1. rhombohedral P1 Te2 Ti2 (No. 166): r²SCAN+D3(BJ) average DOS within approximately ±0.2 eV of the Fermi level 0.404 states/eV per atom
2. tetragonal Nb1 Pd1(101) slab (No. 123), t_film = 13.8 Å: LDA (remark: doubtful: it includes the strain energy of another functional's geometry) specific surface energy 2.38 J m-2
3. Ir2Cu3Al3 (P3m1): r²SCAN enthalpy of formation -0.40 eV per atom
4. Sn3PtTe8 (P-3m1): MACE-MPA-0 (machine-learned potential) bulk modulus B0 41 GPa
5. Mg5Zn (P4/mmm): r²SCAN unit-cell parameter a 3.162 Å, c 12.57 Å, ρ 2.470 g/cc, mean nearest-neighbor separation 2.998 Å, min. internuclear distance 2.835 Å
6. rhombohedral Al2 Mo4 Ta1 W1 (No. 166), Hf at the Ta position, 1/4 substitution: HSE substitutional energy 0.81 eV
7. orthorhombic Al1 Pd5 Pt2 (No. 55), neutral antisite Pd on the Al sublattice, 32-atom supercell, referenced to the pure elements: r²SCAN+SOC (remark: doubtful: it includes the strain energy of another functional's geometry) ΔEf 2.52 eV
8. monoclinic Hg1 Pb2 Se2 Sn1 Te2 (No. 10): r²SCAN average DOS within approximately ±0.4 eV of the Fermi level 0.234 states/eV per atom
9. RhCo2Ni3Al6 (Amm2), Ga substituting for Co (site 2 of 2), 1 in 4: r²SCAN average DOS within approximately ±0.4 eV of the Fermi level 0.364 states/eV per atom, spin polarization near the Fermi level -9.27 %, total spin moment per cell 3.198 μ_B, maximum site-projected spin moment 1.116 μ_B
10. monoclinic Al1 Ga3 In1 Sb5(010) slab (No. 8), t_film = 4.4 Å: r²SCAN+D3(BJ) E_vac − E_CBM 3.78 eV
11. hexagonal N2 Se1 Zr2 (No. 194), P at the N position, 1/16 substitution: r²SCAN substitutional energy 3.98 eV
12. tetragonal Ir1 Si1 Sr1(100) slab (No. 129), t_film = 12.2 Å: LDA theoretical VBM–CBM gap 0.00 eV
13. orthorhombic Be1 S2 Zn1(100) slab (No. 31), t_film = 10.8 Å: r²SCAN ionization energy 6.54 eV
14. trigonal Pt2 S2 Te4 Zr1 (No. 156), Se at the S position (site 2 of 2), 1/8 substitution: r²SCAN+rVV10 substitutional energy -0.16 eV
15. trigonal Al2 Ga3 Y1 (No. 164): v2-sregTM average DOS within approximately ±0.2 eV of the Fermi level 0.211 states/eV per atom
16. orthorhombic Al1 Ca5 Zn2 (No. 69), neutral antisite Zn on the Al sublattice, periodic cell with 32 atoms: r²SCAN average outward relaxation of the first-neighbor shell around the defect -0.021 Å, max. displacement of host atoms 0.107 Å
17. Hf2VN3 (P-3m1): HSE12+SOC (remark: doubtful) theoretical VBM–CBM gap 0.00 eV
18. hexagonal Cu1 Pt3 Y2 (No. 194): SevenNet-l3i5 (machine-learned potential) average volume per atom 18.6 Å³ per atom
19. monoclinic N1 Sr1(010) slab (No. 12), t_film = 9.3 Å: r²SCAN+rVV10 average DOS within approximately ±0.2 eV of the Fermi level 0.482 states/eV per atom
20. cubic Hf1 Mn4 V1 (No. 216), neutral vanadium vacancy, periodic cell with 24 atoms: GGA-PBEsol average DOS within approximately ±0.4 eV of the Fermi level 1.415 states/eV per atom, spin polarization near the Fermi level 7.64 %, total spin moment per cell 4.657 μ_B, maximum site-projected spin moment 0.374 μ_B
21. monoclinic In1 Y8 Zn2(110) slab (No. 12), t_film = 14.4 Å: GGA-PBEsol specific surface energy 1.15 J m-2
22. tetragonal C1 Co1 La1 (No. 131), neutral C vacancy, periodic cell with 24 atoms: BEEF-vdW (remark: doubtful) average DOS within approximately ±0.4 eV of the Fermi level 0.772 states/eV per atom
23. monoclinic B4 C1 Nb1 Zr5 (No. 12): MACE-MPA-0 (machine-learned potential) average volume per atom 15.1 Å³ per atom
24. triclinic Bi1 In1 Sb6 Te12 (No. 1), neutral Sb vacancy (site 1 of 6), 40-atom supercell, referenced to the pure elements: r²SCAN+D4 ΔEf 1.82 eV